Task: estimate the MACE-MPA-0 (machine-learned potential) result for Ir₂MnZn (space group P4/mmm) (remark: not the ground state).
Answer: shear modulus (Hill average) 63.86 GPa, Young's modulus (Hill average) 172.5 GPa, elastic constant C11 337.9 GPa, elastic constant C12 46.90 GPa, elastic constant C13 189.3 GPa and elastic constant C33 213.7 GPa

Q: What does SevenNet-l3i5 (machine-learned potential) give for HfO₆SrTe (space group P312) (on the lattice of SrPtTeO6)?
A: The shear modulus (Hill average) is 40.34 GPa, the Young's modulus (Hill average) is 106.7 GPa, the elastic constant C11 is 209.7 GPa, the elastic constant C12 is 117.6 GPa, the elastic constant C13 is 57.77 GPa and the elastic constant C33 is 104.0 GPa.

Q: What does SevenNet-0 (machine-learned potential) give for Lu₂SiZn (space group P4/mmm)?
A: The shear modulus (Hill average) is 20.35 GPa, the Young's modulus (Hill average) is 56.01 GPa, the elastic constant C11 is 101.4 GPa, the elastic constant C12 is 56.15 GPa, the elastic constant C13 is 67.36 GPa and the elastic constant C33 is 95.96 GPa.

Q: What does PET-OMAD-S (machine-learned potential) give for Cd₇Se₅Te₂ (space group R3m)?
A: The shear modulus (Hill average) is 14.01 GPa, the Young's modulus (Hill average) is 38.25 GPa, the elastic constant C11 is 70.64 GPa, the elastic constant C12 is 37.65 GPa, the elastic constant C13 is 33.47 GPa and the elastic constant C33 is 75.37 GPa.

Q: What does SevenNet-l3i5 (machine-learned potential) give for Co₆PdPtZr₈ (space group P2/m) (remark: doubtful: it relaxed to a cell whose proportions differ from the given one's by over 8%)?
A: The shear modulus (Hill average) is 26.63 GPa, the Young's modulus (Hill average) is 75.37 GPa, the Poisson's ratio (Hill average) is 0.415, the longitudinal speed of sound in a polycrystal is 4.654 km/s, the transverse speed of sound in a polycrystal is 1.776 km/s and the elastic Debye temperature is 233.2 K.

Task: estimate the PBEsol result for Co4PdCu (space group P-6).
Answer: shear modulus (Hill average) 85.36 GPa, Young's modulus (Hill average) 226.4 GPa, elastic constant C11 341.1 GPa, elastic constant C12 183.7 GPa, elastic constant C13 130.9 GPa and elastic constant C33 383.1 GPa

Q: What does PET-OMat-S (machine-learned potential) give for Co4MnVS8 (space group R3m)?
A: The shear modulus (Hill average) is 46.41 GPa, the Young's modulus (Hill average) is 119.6 GPa, the elastic constant C11 is 162.2 GPa, the elastic constant C12 is 64.60 GPa, the elastic constant C13 is 57.93 GPa and the elastic constant C33 is 163.4 GPa.

Q: What does PET-OMat-S (machine-learned potential) give for Al₄As₄InSb (space group I4̄m2) (on the lattice of GaAl4As4Sb)?
A: The shear modulus (Hill average) is 32.33 GPa, the Young's modulus (Hill average) is 84.29 GPa, the elastic constant C11 is 122.4 GPa, the elastic constant C12 is 35.36 GPa, the elastic constant C13 is 57.63 GPa and the elastic constant C33 is 97.63 GPa.

Q: What does SevenNet-l3i5 (machine-learned potential) give for GeSSnTe (space group R3m)?
A: The shear modulus (Hill average) is 13.94 GPa, the Young's modulus (Hill average) is 36.41 GPa, the elastic constant C11 is 66.38 GPa, the elastic constant C12 is 24.27 GPa, the elastic constant C13 is 22.71 GPa and the elastic constant C33 is 30.96 GPa.

Task: estimate the PET-MAD-S 1.6 (machine-learned potential) result for PbPt₆Ta (space group P4/mmm).
Answer: shear modulus (Hill average) 62.22 GPa, Young's modulus (Hill average) 167.1 GPa, elastic constant C11 274.0 GPa, elastic constant C12 139.6 GPa, elastic constant C13 130.6 GPa and elastic constant C33 246.1 GPa

Task: estimate the PET-OMat-S (machine-learned potential) result for Fe₂MnPb₃ (space group Cmmm).
Answer: shear modulus (Hill average) 25.05 GPa, Young's modulus (Hill average) 64.07 GPa, Poisson's ratio (Hill average) 0.279, longitudinal speed of sound in a polycrystal 2.752 km/s, transverse speed of sound in a polycrystal 1.524 km/s and elastic Debye temperature 185.5 K

Task: estimate the EAM (force field) result for Cu₅Ni₃ (space group P4mm).
Answer: shear modulus (Hill average) 59.83 GPa, Young's modulus (Hill average) 158.4 GPa, elastic constant C11 192.9 GPa, elastic constant C12 127.5 GPa, elastic constant C13 129.8 GPa and elastic constant C33 190.2 GPa

Q: What does Stillinger-Weber (force field) give for Cd₂Hg₂SeTe₃ (space group Cm)?
A: The shear modulus (Hill average) is 18.43 GPa, the Young's modulus (Hill average) is 48.62 GPa, the highest zone-centre vibration of the computed cell is 222.5 cm⁻¹, the energy relative to the Amm2 order is 0.341 meV/atom, the Poisson's ratio (Hill average) is 0.319 and the longitudinal speed of sound in a polycrystal is 3.148 km/s.

Task: estimate the CHGNet 0.3.0 (machine-learned potential) result for NRb₃ (space group Pm3̄m).
Answer: shear modulus (Hill average) 4.04 GPa, Young's modulus (Hill average) 10.14 GPa, elastic constant C11 14.20 GPa, elastic constant C12 3.25 GPa, elastic constant C44 3.29 GPa and Poisson's ratio (Hill average) 0.255

Q: What does PET-OMAD-S (machine-learned potential) give for gallium vanadate (space group Pnc2)?
A: The shear modulus (Hill average) is 70.43 GPa, the Young's modulus (Hill average) is 187.5 GPa, the Poisson's ratio (Hill average) is 0.331, the longitudinal speed of sound in a polycrystal is 7.295 km/s, the transverse speed of sound in a polycrystal is 3.666 km/s and the elastic Debye temperature is 572.9 K.

Task: estimate the MACE-MPA-0 (machine-learned potential) result for Cr₁₁Si₅ (space group Pm3̄m).
Answer: shear modulus (Hill average) 64.50 GPa, Young's modulus (Hill average) 174.2 GPa, elastic constant C11 257.8 GPa, elastic constant C12 162.4 GPa, elastic constant C44 78.95 GPa and Poisson's ratio (Hill average) 0.350